First-principles data

Within HSE06-D3(BJ)//r2SCAN+rVV10, the etch step (*O)2Si(OH)2 + HCl(g) → (*O)SiCl(OH)2 + *OH (HCl breaking the Si-O back bond) on hydroxylated α-quartz SiO₂(0001) surface with a geminal silanol density of 9.7 OH/nm² (1.44 nm^2 surface supercell) (remark: not checked against measurements) is found to have an adsorption energy of the reactant in the initial state, negative when bound of -0.25 eV, a reaction energy referenced to the separated reactants of 1.00 eV and a reaction energy ΔE = E(product) − E(separated reactants), most favorable site found of 0.40 eV.
Within HSE06-D3(BJ)//r2SCAN+rVV10, the etch step (*Si)3SiF + CF3(g) → (*Si)2SiF(CF3) + *Si• (CF3• breaking the Si-Si back bond) on Si(111) covered by 1 ML F (one per top Si atom) (1.15 nm^2 surface supercell) (remark: not checked against measurements) is found to have an adsorption energy of the reactant in the initial state, negative when bound of -0.11 eV and a reaction energy ΔE = E(product) − E(separated reactants), most favorable site found of 0.03 eV.